Within DFT (r2SCAN), a-HfO2 covered by CrCu (remark: a learned potential made the glass) is found to have a separated-electrode WF of 4.116 eV and a work of adhesion Wad for rigid separation of 1.663 J m⁻².
the In(101)/Mo-terminated Mo2B(001) (CuAl2 type) interface was studied in r2SCAN+rVV10, where its ideal work of separation (W_sep) equals 2.80 J m⁻², its work of adhesion Wad (at most 2γ_metal) equals 1.03 J m⁻², its equilibrium contact angle equals 0 ° and its equilibrium interfacial distance d0 equals 2.38 Å.
Within r2SCAN+rVV10 with HSE06 band edges, Pm-3m LaPd3(100)/F-43m YNiSb(100) (remark: this method failed a lab check: a barrier's change between two metals on one substrate) is found to have a φBn of 0.24 eV and a φBp of 0.16 eV.
Within r2SCAN+rVV10 with HSE06 band edges, a R3m BaTiO3(11-20)/F-43m BAs(110) junction is found to have a valence band offset of BaTiO3 with respect to BAs of -3.57 eV and a conduction band offset of BaTiO3 with respect to BAs of -1.66 eV.